Calculations on ordered AlAs₀.₂₅Sb₀.₇₅ in R3m, #160 with PET-OMat-S+D3(BJ) (machine-learned potential) (remark: without LO-TO splitting) yield a highest zone-center phonon frequency of 363 cm-1. Calculations on LiV₂O₄ in P2₁/m, #11 with GGA-PBE yield a formation energy of -2.30 eV/atom.